Calculated properties

Within PBEsol, tetragonal Ti$_6$Fe$_3$CoZn$_2$ (I4mm, No. 107) is found to have a density of states within about 0.4 eV of the Fermi energy of 0.779 states/eV per atom, a spin polarization near the Fermi level of 9.59 % and a maximum local spin moment of 0.582 Bohr magnetons.